Computed values

bare TiN(100), full inhibitor layer of 1-hexyne (bound by BuCCH → C6H9* + ½ H2), 1.78 nm² cell, 5.6 molecules per nm² / rev-vdW-DF2//r2SCAN+rVV10 (remark: r2SCAN+rVV10 missed its lab check on layers' densities and losses; its electronic state is in doubt; the full layer is unfavourable at 200 °C and 100 Pa) / mean energy of reaction per molecule -0.51 eV / reaction energy for re-adsorption of the most weakly bound molecule -0.41 eV
alpha-cristobalite SiO2(101) with 4.9 surface hydroxyls per nm² present as single silanols, full inhibitor layer of (dimethylamino)trimethylsilane (bound by SiMe3(NMe2) + H* → SiC3H9* + C2H7N), 2.5 molecules per nm² in a 1.63 nm² surface cell / optB88-vdW//r2SCAN+rVV10 (remark: r2SCAN+rVV10 missed its lab check on layers' densities and losses) / mean energy of reaction per molecule -1.08 eV / reaction energy for re-adsorption of the most weakly bound molecule -1.08 eV
a-Si3N4 surface bearing 4.3 NH2 groups and 4.3 NH groups per nm², full inhibitor layer of CF3C2H4SH (bound by CF3C2H4SH + NH2* → C3H4SF3* + NH3), 3.4 molecules per nm² in a 1.16 nm² surface cell / rev-vdW-DF2//r2SCAN+rVV10 (remark: r2SCAN+rVV10 missed its lab check on layers' densities and losses; one patch of a glass that a learned potential made; the slab has a lower form; this layer may not form) / mean energy of reaction per molecule -0.28 eV / reaction energy for re-adsorption of the most weakly bound molecule -0.16 eV
bare C54-TiSi2(001), full inhibitor layer of acetic acid (bound by AcOH → C2H3O2* + H*), 1.57 nm² cell, 3.2 molecules per nm² / optB88-vdW//r2SCAN+rVV10 (remark: r2SCAN+rVV10 missed its lab check on layers' densities and losses; the slab has a lower form) / mean energy of reaction per molecule -2.31 eV / reaction energy for re-adsorption of the most weakly bound molecule -2.31 eV
(0001)-oriented hexagonal La2O3 with a hydroxyl-terminated surface carrying 10.0 OH sites per nm², full inhibitor layer of aniline (bound by aniline + OH* → C6H6N* + H2O), 3.3 molecules per nm² in a 1.20 nm² surface cell / HSE06-D3(BJ)//r2SCAN+rVV10 (remark: r2SCAN+rVV10 missed its lab check on layers' densities and losses; sensitive to the site; the full layer is unfavourable at 200 °C and 100 Pa; the slab has a lower form) / mean energy of reaction per molecule 0.14 eV / reaction energy for re-adsorption of the most weakly bound molecule 0.49 eV
a-HfO2 (6.7 OH/nm²), full inhibitor layer of butylphosphonic acid (bound by BuPO3H2 + OH* → PC4H10O3* + H2O), 3.3 molecules per nm² in a 1.19 nm² surface cell / r2SCAN+rVV10 (remark: this method missed its lab check on layers' densities and losses; one patch of a glass that a learned potential made; sensitive to the site; some protons have moved) / mean energy of reaction per molecule -1.79 eV / reaction energy for re-adsorption of the most weakly bound molecule -1.36 eV
model Ru native oxide: disordered RuO2 overlayer on Ru(0001), 3.8 OH per nm², full inhibitor layer of (dimethylamino)trimethylsilane (bound by SiMe3(NMe2) + H* → SiC3H9* + C2H7N), 2.5 molecules per nm² in a 1.57 nm² surface cell / r2SCAN+rVV10 (remark: this method missed its lab check on layers' densities and losses; one patch of a glass that a learned potential made) / mean energy of reaction per molecule -0.93 eV / reaction energy for re-adsorption of the most weakly bound molecule -0.50 eV
hydroxylated m-ZrO2(-111) with 4.5 × 10¹⁴ bridging OH/cm², full inhibitor layer of aniline (bound by aniline + OH* → C6H6N* + H2O), 2.3 molecules per nm² in a 1.33 nm² surface cell / ωB97M-V//r2SCAN+rVV10 (remark: r2SCAN+rVV10 missed its lab check on layers' densities and losses) / mean energy of reaction per molecule -0.07 eV / reaction energy for re-adsorption of the most weakly bound molecule -0.13 eV
clean Cu(111) surface, full inhibitor layer of HCOOH (bound by HCOOH → CHO2* + ½ H2), 6.7 molecules per nm² in a 1.48 nm² surface cell / RPBE//r2SCAN+rVV10 (remark: r2SCAN+rVV10 missed its lab check on layers' densities and losses) / mean energy of reaction per molecule 0.38 eV / reaction energy for re-adsorption of the most weakly bound molecule 0.70 eV
a-TiO2 (4.1 OH/nm²), full inhibitor layer of butylphosphonic acid (bound by BuPO3H2 + OH* → PC4H10O3* + H2O), 3.4 molecules per nm² in a 1.46 nm² surface cell / rev-vdW-DF2//r2SCAN+rVV10 (remark: r2SCAN+rVV10 missed its lab check on layers' densities and losses; one patch of a glass that a learned potential made) / mean energy of reaction per molecule -1.15 eV / reaction energy for re-adsorption of the most weakly bound molecule -0.88 eV
clean Mo(110) surface, full inhibitor layer of butyltrihydroxysilane (bound by Si(nBu)(OH)3 → SiC4H11O3* + ½ H2), 5.2 molecules per nm² in a 1.54 nm² surface cell / r2SCAN+rVV10 (remark: this method missed its lab check on layers' densities and losses; its electronic state is in doubt) / mean energy of reaction per molecule -2.66 eV
a-Al2O3 (7.2 OH/nm²), full inhibitor layer of (3-aminopropyl)triethoxysilane (bound by APTES + OH* → SiC9H22NO3* + H2O), 2.7 molecules per nm² in a 1.11 nm² surface cell / r2SCAN+rVV10 (remark: this method missed its lab check on layers' densities and losses; another form of the layer is likelier; one patch of a glass that a learned potential made; some protons have moved; the full layer is unfavourable at 200 °C and 100 Pa; the slab has a lower form) / mean energy of reaction per molecule -0.43 eV / reaction energy for re-adsorption of the most weakly bound molecule -0.16 eV
a-Ta2O5 (4.7 OH/nm²), full inhibitor layer of butylphosphonic acid (bound by BuPO3H2 + OH* → PC4H10O3* + H2O), 4.7 molecules per nm² in a 1.27 nm² surface cell / r2SCAN+rVV10 (remark: this method missed its lab check on layers' densities and losses; one patch of a glass that a learned potential made; sensitive to the site; the slab has a lower form) / mean energy of reaction per molecule -1.20 eV / reaction energy for re-adsorption of the most weakly bound molecule -0.99 eV
clean W(110) surface, full inhibitor layer of benzenethiol (bound by PhSH → C6H5* + S* + ½ H2), 2.0 molecules per nm² in a 1.48 nm² surface cell / rev-vdW-DF2//r2SCAN+rVV10 (remark: r2SCAN+rVV10 missed its lab check on layers' densities and losses; the first product reacted further; this form may be reached only by further steps) / mean energy of reaction per molecule -5.13 eV / reaction energy for re-adsorption of the most weakly bound molecule -4.55 eV
Co native oxide surface model: wurtzite CoO(0001), 5.7 OH/nm², all bridging, full inhibitor layer of (dimethylamino)trimethylsilane (bound by SiMe3(NMe2) + H* → SiC3H9* + C2H7N), 2.8 molecules per nm² in a 1.40 nm² surface cell / HSE06-D3(BJ)//r2SCAN+rVV10 (remark: r2SCAN+rVV10 missed its lab check on layers' densities and losses; this layer may not form) / mean energy of reaction per molecule -1.12 eV / reaction energy for re-adsorption of the most weakly bound molecule -1.32 eV
clean Ru(0001) surface, full inhibitor layer of thiophene (bound by thiophene → C4H4S*), 2.5 molecules per nm² in a 1.57 nm² surface cell / RPBE//r2SCAN+rVV10 (remark: r2SCAN+rVV10 missed its lab check on layers' densities and losses; a denser layer of further products may form) / mean energy of reaction per molecule -1.52 eV / reaction energy for re-adsorption of the most weakly bound molecule -0.23 eV